Computed values

With rSCAN, we obtain for Li2AlGaSe4 (space group P-42m) (remark: doubtful: it includes the strain energy of another functional's geometry) an E_mix (ref. LiGaSe2 and LiAlSe2, both P-4m2) of 0.699 meV atom⁻¹.
With rSCAN, we obtain for Li4AlGa3Se8 (space group I-4m2) (remark: doubtful: it includes the strain energy of another functional's geometry) an E_mix (ref. LiGaSe2 and LiAlSe2, both P-4m2) of 0.356 meV atom⁻¹.
Calculations on Li4Al3GaSe8 (space group I-4m2) with rSCAN (remark: doubtful: it includes the strain energy of another functional's geometry) yield an E_mix (ref. LiGaSe2 and LiAlSe2, both P-4m2) of 0.360 meV atom⁻¹.